First-principles data

[MACE-MPA-0 (machine-learned potential)] Lu2O2S (P-3m1): atomic volume = 15.3 Å^3/atom
[vdW-DF] zinc-blende magnesium selenide, +1.5% biaxial strain in the (001) plane: atomic volume = 28.5 Å^3/atom